Simulation summary

At the MEAM (force field) level, MnNi6 [C2/m, #12] shows a Hill shear modulus of 81.11 GPa, a Young's modulus (Voigt–Reuss–Hill average) of 211.7 GPa, a Voigt-Reuss-Hill Poisson ratio ν_VRH of 0.305, a longitudinal wave velocity of the polycrystalline aggregate of 5.772 km s⁻¹, an aggregate shear-wave velocity VS of 3.058 km s⁻¹ and a θD^el of 455.7 K.

At the EAM (force field) level, Pt3Cu3Al2 [Pmmm] (remark: doubtful: it relaxed to a cell whose proportions differ from the given one's by over 8%) shows a Hill shear modulus of 50.11 GPa, a Young's modulus (Voigt–Reuss–Hill average) of 136.4 GPa, a Voigt-Reuss-Hill Poisson ratio ν_VRH of 0.361, a longitudinal wave velocity of the polycrystalline aggregate of 4.261 km s⁻¹, an aggregate shear-wave velocity VS of 1.988 km s⁻¹ and a θD^el of 279.3 K.

At the MACE-MPA-0 (machine-learned potential) level, YCrRh6 [P4/mmm, #123] shows a Hill shear modulus of 88.90 GPa, a Young's modulus (Voigt–Reuss–Hill average) of 231.0 GPa, an elastic stiffness constant C11 of 284.5 GPa, an elastic stiffness constant C12 of 150.5 GPa, an elastic stiffness constant C13 of 144.0 GPa and an elastic stiffness constant C33 of 280.3 GPa.

At the PBEsol+D3 level, MgBi2O6 [P-31m, #162] shows a Hill shear modulus of 46.45 GPa, a Young's modulus (Voigt–Reuss–Hill average) of 121.9 GPa, an elastic stiffness constant C11 of 210.2 GPa, an elastic stiffness constant C12 of 113.8 GPa, an elastic stiffness constant C13 of 74.90 GPa and an elastic stiffness constant C33 of 108.6 GPa.

According to EAM (force field), Ta4W5 [I4/mmm, #139] has a Hill shear modulus of 108.3 GPa, a Young's modulus (Voigt–Reuss–Hill average) of 284.1 GPa, an elastic stiffness constant C11 of 370.8 GPa, an elastic stiffness constant C12 of 197.4 GPa, an elastic stiffness constant C13 of 189.4 GPa and an elastic stiffness constant C33 of 369.1 GPa.

According to PET-OMat-S (machine-learned potential), Pt4HgCu5 [P4/mmm, #123] has a Hill shear modulus of 46.35 GPa, a Young's modulus (Voigt–Reuss–Hill average) of 126.6 GPa, an elastic stiffness constant C11 of 236.0 GPa, an elastic stiffness constant C12 of 114.6 GPa, an elastic stiffness constant C13 of 138.9 GPa and an elastic stiffness constant C33 of 167.9 GPa.

According to MACE-MPA-0 (machine-learned potential), LuAlB2O6 [R-3, #148] has a Hill shear modulus of 93.04 GPa, a Young's modulus (Voigt–Reuss–Hill average) of 237.6 GPa, an elastic stiffness constant C11 of 384.2 GPa, an elastic stiffness constant C12 of 130.9 GPa, an elastic stiffness constant C13 of 92.92 GPa and an elastic stiffness constant C33 of 244.4 GPa.

At the SevenNet-0 (machine-learned potential) level, PbHfSe3 [Pm-3m] shows a Hill shear modulus of 17.21 GPa, a Young's modulus (Voigt–Reuss–Hill average) of 47.99 GPa, an elastic stiffness constant C11 of 121.4 GPa, an elastic stiffness constant C12 of 52.32 GPa, an elastic stiffness constant C44 of 10.37 GPa and a Voigt-Reuss-Hill Poisson ratio ν_VRH of 0.394.

According to PET-MAD-S 1.6 (machine-learned potential), Fr3RbNa2BiAs [P3m1, #156] has a Hill shear modulus of 7.49 GPa, a Young's modulus (Voigt–Reuss–Hill average) of 18.20 GPa, an elastic stiffness constant C11 of 24.33 GPa, an elastic stiffness constant C12 of 8.11 GPa, an elastic stiffness constant C13 of 5.37 GPa and an elastic stiffness constant C33 of 13.96 GPa.

According to MACE-MPA-0 (machine-learned potential), MoCo5 [Cmmm, #65] (lattice parameters set to FeCo5 values) has a Hill shear modulus of 124.8 GPa, a Young's modulus (Voigt–Reuss–Hill average) of 320.3 GPa, a Voigt-Reuss-Hill Poisson ratio ν_VRH of 0.283, a longitudinal wave velocity of the polycrystalline aggregate of 6.516 km s⁻¹, an aggregate shear-wave velocity VS of 3.585 km s⁻¹ and a θD^el of 532.8 K.

At the r²SCAN level, MgCdC2O6 [R-3] (on the lattice of MgFeC2O6) shows a Hill shear modulus of 63.18 GPa, a Young's modulus (Voigt–Reuss–Hill average) of 169.0 GPa, an elastic stiffness constant C11 of 331.8 GPa, an elastic stiffness constant C12 of 147.9 GPa and an elastic stiffness constant C13 of 130.3 GPa.

At the PET-MAD-S 1.6 (machine-learned potential) level, Sn3GeSe4 [R3m, #160] shows a Hill shear modulus of 9.58 GPa, a Young's modulus (Voigt–Reuss–Hill average) of 23.27 GPa, an elastic stiffness constant C11 of 29.52 GPa, an elastic stiffness constant C12 of 4.86 GPa, an elastic stiffness constant C13 of 9.67 GPa and an elastic stiffness constant C33 of 16.88 GPa.